When a Ga dangling bond (backed by three N) near the interface of HfO2 on GaN(0001) (0.7 Å into the GaN from interface 1, the Ga face, (0001), of GaN against HfO2, total charge 0, reaction: Ga-H + H′2 → Ga-H′ + HH′) is calculated with HSE06 (remark: one path at one site in one model; not checked against measurements), the energy of the initial state relative to the neutral passivated site alone and H2 in the gas is 0.56 eV, the energy of the transition state relative to the neutral passivated site alone and H2 in the gas is 2.04 eV and the energy of the final state relative to the neutral passivated site alone and H2 in the gas is 0.56 eV.
We ran HSE06 on a Si dangling bond (backed by three N) near the interface of Si3N4 on the polar faces of Al0.25Ga0.75N (1.0 Å into the amorphous Si3N4 from interface 2, the N face, (000-1), of Al0.25Ga0.75N against Si3N4, total charge 0, reaction: Si-H + H′2 → Si-H′ + HH′) (remark: one path at one site in one model; not checked against measurements) and found that its energy of the initial state relative to the neutral passivated site alone and H2 in the gas is 0.88 eV, its energy of the transition state relative to the neutral passivated site alone and H2 in the gas is 2.67 eV and its energy of the final state relative to the neutral passivated site alone and H2 in the gas is 0.21 eV.